Computed values

- MgGa2Te3Se (P1): rev-vdW-DF2 (remark: doubtful: it includes the strain energy of another functional's geometry) mixing energy relative to MgGa<sub>2</sub>Te<sub>4</sub> and MgGa<sub>2</sub>Se<sub>4</sub> in the I-4 structure 7.827 meV atom⁻¹